Computed values

Within GAM, the RuNi₄Al₅ (110) surface [P4/mmm] (8.3 Å film) (remark: doubtful: it includes the strain energy of another functional's geometry) is found to have a surface formation energy of 2.27 J/m^2.
The (100) surface of Ag5Sn [Cmmm] (8.4 Å film) was studied in PET-OMat-S (machine-learned potential), where its surface formation energy equals 0.73 J/m^2.
the Au₃Ag₂ (110) surface [I4/mmm] (6.1 Å film) was studied in PET-OMat-S (machine-learned potential), where its surface formation energy equals 0.86 J/m^2.
The (110) surface of HfNbMn2 [P4/mmm] (4.3 Å film) was studied in r2SCAN (remark: doubtful), where its surface formation energy equals 1.86 J/m^2.